gas-phase DEA channel BH₃(PH₃) + e⁻ → BH₂(PH₃)⁻ (rearranged) + H by B2GP-PLYP-D3(BJ)//ωB97X-D3(BJ) (remark: not checked against measurements) -> thermochemical threshold energy at 0 K 1.03 eV
the gas-phase ion-pair formation e⁻ + TiClBr → TiBr⁺ + Cl⁻ + e⁻ by PBE0-D3(BJ)//ωB97X-D3(BJ) (remark: not checked against measurements) -> thermochemical threshold energy at 0 K 8.44 eV
gas-phase dissociative electron attachment e⁻ + SiMe2(nBu) → SiMe(nBu)⁻ + CH3 by PBE0-D3(BJ)//ωB97X-D3(BJ) (remark: not checked against measurements) -> thermochemical threshold energy at 0 K 2.25 eV
gas-phase ion-pair formation e⁻ + GaMe2(SiH3) → GaMe2⁺ + SiH3⁻ + e⁻ by CCSD(T)//ωB97X-D3(BJ) (remark: not checked against measurements) -> thermochemical threshold energy at 0 K 7.56 eV
the gas-phase dissociative electron attachment e⁻ + AlMe2(NH2) → AlMe2⁻ + NH2 by r2SCAN-D4//ωB97X-D3(BJ) (remark: not checked against measurements) -> thermochemical threshold energy at 0 K 3.72 eV
gas-phase ion-pair formation e⁻ + TeMe2 → TeMe⁻ + CH3⁺ + e⁻ by PBE0-D3(BJ)//ωB97X-D3(BJ) (remark: not checked against measurements) -> thermochemical threshold energy at 0 K 10.58 eV
gas-phase reaction e + ZrCl₂(OH)₂ → OH⁺ + ZrCl₂(OH) + 2e by B2GP-PLYP-D3(BJ)//ωB97X-D3(BJ) (remark: not checked against measurements) -> thermochemical threshold energy at 0 K 18.35 eV
gas-phase dipolar dissociation ZnCl(NiPr₂) + e⁻ → ZnCl⁻ + NiPr₂⁺ (rearranged) + e⁻ by ωB97M-V//ωB97X-D3(BJ) (remark: not checked against measurements) -> thermochemical threshold energy at 0 K 5.96 eV
process e⁻ + MgCl(NH₂) → MgCl⁻ + NH₂ (DEA, gas phase) by ωB97M-V//ωB97X-D3(BJ) (remark: not checked against measurements) -> thermochemical threshold energy at 0 K 1.99 eV
gas-phase dissociative electron attachment e⁻ + Te(iPr)Cl → TeCl⁻ + iPr by CCSD(T)//ωB97X-D3(BJ) (remark: not checked against measurements) -> thermochemical threshold energy at 0 K -0.19 eV
gas-phase dissociative electron attachment e⁻ + SiMe3(iPr) → SiMe3⁻ + iPr by ωB97M-V//ωB97X-D3(BJ) (remark: not checked against measurements) -> thermochemical threshold energy at 0 K 2.76 eV
gas-phase DEA reaction MoO₂Cl₂(OH₂) + e⁻ → MoOCl₂(OH₂) + O⁻ by ωB97M-V//ωB97X-D3(BJ) (remark: not checked against measurements) -> thermochemical threshold energy at 0 K 3.84 eV
gas-phase reaction e + C₅F₁₀O → CF₃C(O)C(CF₃)₂ + F⁺ + 2e, parent molecule: perfluoro(3-methyl-2-butanone) by ωB97M-V//ωB97X-D3(BJ) -> thermochemical threshold energy at 0 K 21.87 eV
gas-phase ion-pair formation e⁻ + SiF(NMe2) → SiF⁺ + NMe2⁻ + e⁻ by B2GP-PLYP-D3(BJ)//ωB97X-D3(BJ) (remark: not checked against measurements) -> thermochemical threshold energy at 0 K 11.05 eV
gas-phase dissociative ionization e⁻ + SeMe(vinyl) → Se(vinyl) + CH3⁺ + 2 e⁻ by B2GP-PLYP-D3(BJ)//ωB97X-D3(BJ) (remark: not checked against measurements) -> thermochemical threshold energy at 0 K 12.32 eV
gas-phase reaction e + TaOCl₂ → TaOCl + Cl⁺ + 2e by B2GP-PLYP-D3(BJ)//ωB97X-D3(BJ) (remark: not checked against measurements; a ground state's spin is unsure; lacks the spin-orbit correction) -> thermochemical threshold energy at 0 K 18.27 eV
gas-phase dissociative electron attachment e⁻ + Ge(allyl)Me3 → Ge(allyl)Me2 + CH3⁻ by r2SCAN-D4//ωB97X-D3(BJ) (remark: not checked against measurements) -> thermochemical threshold energy at 0 K 3.25 eV
the gas-phase dissociative electron attachment e⁻ + WO2(OMe)2 → WO2(OMe) + OCH3⁻ by ωB97M-V//ωB97X-D3(BJ) (remark: not checked against measurements) -> thermochemical threshold energy at 0 K 3.07 eV
gas-phase dissociative electron attachment e⁻ + ZrCl3(OMe) → ZrCl3 + OCH3⁻ by PBE0-D3(BJ)//ωB97X-D3(BJ) (remark: not checked against measurements) -> thermochemical threshold energy at 0 K 3.45 eV
gas-phase reaction e + BO(OH) → OH⁺ + BO + 2e by r2SCAN-D4//ωB97X-D3(BJ) (remark: not checked against measurements) -> thermochemical threshold energy at 0 K 18.91 eV
the gas-phase dissociative ionization e⁻ + GeFCl → GeCl + F⁺ + 2 e⁻ by r2SCAN-D4//ωB97X-D3(BJ) (remark: not checked against measurements) -> thermochemical threshold energy at 0 K 22.97 eV
gas-phase ion-pair formation e⁻ + AlH2(OMe) → AlH(OMe)⁺ + H⁻ + e⁻ by B2GP-PLYP-D3(BJ)//ωB97X-D3(BJ) (remark: not checked against measurements) -> thermochemical threshold energy at 0 K 9.77 eV
reaction HfH₃(g) + e⁻ → HfH₂⁺(g) + H(g) + 2e⁻ by r2SCAN-D4//ωB97X-D3(BJ) (remark: not checked against measurements) -> thermochemical threshold energy at 0 K 10.27 eV
reaction SeOF₃(g) + e⁻ → SeOF₂⁺(g) + F(g) + 2e⁻ by ωB97M-V//ωB97X-D3(BJ) (remark: not checked against measurements) -> thermochemical threshold energy at 0 K 12.63 eV
the gas-phase ion-pair formation e⁻ + InMe2(OMe) → InMe2⁺ + OCH3⁻ + e⁻ by r2SCAN-D4//ωB97X-D3(BJ) (remark: not checked against measurements) -> thermochemical threshold energy at 0 K 7.66 eV
gas-phase reaction e + CaCl₂ → CaCl + Cl⁺ + 2e by PBE0-D3(BJ)//ωB97X-D3(BJ) (remark: not checked against measurements) -> thermochemical threshold energy at 0 K 17.82 eV
gas-phase reaction e + Ir(NH₂)₂ → NH₂⁺ + Ir(NH₂) + 2e by PBE0-D3(BJ)//ωB97X-D3(BJ) (remark: not checked against measurements) -> thermochemical threshold energy at 0 K 14.73 eV
the gas-phase dissociative ionization e⁻ + GaI3 → GaI2⁺ + I + 2 e⁻ by B2GP-PLYP-D3(BJ)//ωB97X-D3(BJ) (remark: not checked against measurements) -> thermochemical threshold energy at 0 K 10.13 eV
gas-phase dissociative ionization e⁻ + Cu(acac)(SMe2) → Cu(acac)⁺ + Me2S + 2 e⁻, acac: acetylacetonato by PBE0-D3(BJ)//ωB97X-D3(BJ) (remark: not checked against measurements; the double hybrid and the other functionals disagree) -> thermochemical threshold energy at 0 K 8.84 eV
dissociative electron attachment to gas-phase ClO₂ yielding ClO⁻ + O by ωB97M-V//ωB97X-D3(BJ) (remark: not checked against measurements) -> thermochemical threshold energy at 0 K 0.23 eV
gas-phase ion-pair formation e⁻ + Si(OMe)2(OEt) → Si(OMe)(OEt)⁺ + OCH3⁻ + e⁻ by ωB97M-V//ωB97X-D3(BJ) (remark: not checked against measurements) -> thermochemical threshold energy at 0 K 9.63 eV
the gas-phase ion-pair formation e⁻ + nacnac → CH3NC(CH3)CHC(CH3)NCH2⁺ + H⁻ + e⁻, parent molecule: the neutral radical of the N,N'-dimethyl-2,4-pentanediiminato ligand by PBE0-D3(BJ)//ωB97X-D3(BJ) (remark: not checked against measurements) -> thermochemical threshold energy at 0 K 8.82 eV